Calculated properties

Compound, Space group, Case, Method, Remark, Result
gaseous GaCl(OMe), -, name: chloro(methoxo)gallium, CCSD(T)//ωB97X-D3(BJ), not checked against measurements, vertical ionization energy 8.76 eV; adiabatic ionization energy (AIE) 7.74 eV; electron affinity (vertical) 2.07 eV; adiabatic electron affinity Eea 2.71 eV; vertical detachment energy of the anion 3.37 eV
antipolar orthorhombic (Pbca) Hf0.5Zr0.5O2 with Ti on 6.25% of the cation sites, -, "clamped to the polar phase's (111) plane at -2% biaxial strain, in its own lowest orientation, one quasi-random Hf15Zr15Ti2O64 cell", GGA-PBEsol, not checked against measurements, "shortest edge length of the pseudo-cubic unit cell 4.957 Å; length of the middle pseudocubic axis 5.011 Å; max(apc, bpc, cpc) 5.183 Å"
Au adatom on a freestanding 1T-phase PtSe2 monolayer, -, -, rev-vdW-DF2, not checked against measurements, binding energy of the free neutral atom to the sheet (positive if bound) 1.46 eV
Si, -, "Li_i-Zn_Si associate, minimum-energy configuration at every charge state", r2SCAN meta-GGA, -, "P_min (q = 0), lowest principal value of the elastic dipole tensor Pij (P > 0 for expansion) -0.7 eV; intermediate eigenvalue of the elastic dipole tensor in charge state 0 (positive for lattice expansion) 6.3 eV; largest principal value of the elastic dipole tensor in charge state 0 (positive for lattice expansion) 7.5 eV"
Al-doped anatase TiO2 with 2 Al substituting for Ti and 1 oxygen vacancy per 8 formula units, -, "lowest arrangement found, (001) film at 0% biaxial strain, space group P-1, the ideal anatase cell's axes a ≤ b", PBEsol on r²SCAN+rVV10 geometries, not checked against measurements; the anatase cell is partly reconstructed, average Born effective charge of Al along the a axis 3.39 e; average Al Born charge Z* parallel to b 2.79 e; average Born effective charge of Al along the c axis 3.63 e; average Born effective charge of Ti along the a axis 5.12 e; average Ti Born charge Z* parallel to b 5.16 e; average Born effective charge of Ti along the c axis 4.95 e
monoclinic HfO2, No. 14, "V_O-La_Hf associate, 3-coordinate O site, mean O–Hf bond length 2.08 Å, spin-only moments 0 μB (charge +1) and 1 μB (charge 0)", r2SCAN meta-GGA, "such barriers missed their lab check, and real ones can be far lower", "activation barrier for capture of an electron at charge +1, Marcus model 0.01 eV"
bare W(110), -, "reaction MoCl5 → MoCl4* + Cl* at a full inhibitor layer of CF3COOH (bound by CF3COOH → C2OF3* + O* + ½ H2; 3.4 per nm²), less one molecule per cell,, 1.48 nm² cell, gas at 10 Pa", transition-state theory on r²SCAN+rVV10, "not checked against measurements; from a constrained structure, not a true saddle; with estimated vibrations", "log10 of the net rate per site in s⁻¹ at 250 °C, ignoring competing reactions 4.1; log10 of the net rate per site in s⁻¹ at 400 °C, ignoring competing reactions 4.0; log10 of the net rate per site in s⁻¹ at 550 °C, ignoring competing reactions 3.7"
reduced-density amorphous InGaZnO4 (ρ = 4.75 g cm⁻³), -, "Zn atom (neighbours O at 1.98, 2.00, 2.02 and 2.02 Å; nearest metal Zn at 2.78 Å; 5.06 Å from the defect) at an O vacancy (charge +1; the missing O was bonded to 1 In, 1 Ga and 1 Zn; nearest metals In at 1.8 Å, Zn at 2.0 Å, Ga at 2.8 Å, In at 3.6 Å and Zn at 4.0 Å)", HSE06 on r²SCAN geometries, a learned potential made the glass; this form is never the stable one in HSE06, s-channel spin population in the atom's projector augmented-wave sphere 0.001 electrons; l = 1 projected spin population in the atom's PAW augmentation sphere 0.002 electrons; net spin of d character in the atom's projector augmented-wave sphere 0.003 electrons
AlH2(Me-amd) adsorbed on Al-terminated θ-CuAl2(001), -, "Me-amd: N,N'-dimethylacetamidinate", optB88-vdW//rev-vdW-DF2, the same calculation in rev-vdW-DF2 missed its lab check, "adsorption energy (negative values indicate binding) -2.18 eV; formation energy relative to Al(s), CH4(g), NH3(g) and H2(g) 1.65 eV"
interstitial H at the Σ5 (310)[001] symmetric tilt grain boundary in fluorite CoSi2, -, 1.12 solute atoms per nm², PBEsol + Landauer transport, the same calculation in r2SCAN missed its lab check on pure metals' clean boundaries; a lower structure may exist; may not be converged, "ΔγGB (specific resistance change from the clean GB) 0.16 fΩ m²; ASR (area-specific resistance) 2.38 fΩ m²; average electron reflection coefficient 65.8 %; area-normalised Landauer conductance, G/A 0.2761 ×10¹⁵ S/m²"
gaseous CH2CHCHCH2, -, -, PBE0-D3(BJ), -, μD 0.00 D; HOMO energy -6.83 eV; theoretical energy gap between the HOMO and LUMO 5.91 eV; zero-point energy 224.0 kJ/mol; standard-state entropy at 298 K 277 J/(mol K)
an isolated pair of neutral F and Na atoms, -, "lowest electronic state found, relative to the separate atoms", scalar-relativistic LDA, not checked against measurements, interaction energy ΔE_int at 1.4 Å -1.670 eV; interaction energy ΔE_int at 1.5 Å -3.565 eV